compound & case & theory & remark & stable charge with the Fermi level at the VBM of amorphous Al2O3 [e] & stable charge with the Fermi level at the CBM of amorphous Al2O3 [e] \\
\hline
an O vacancy with added F near the interface of amorphous Al2O3 on amorphous SiO2 & 0.6 Å into the amorphous Al2O3 from interface 1 & DFT (r2SCAN) & one site in one model; shallow levels aren't counted; includes a wider rearrangement of the stack & 1 & -1 \\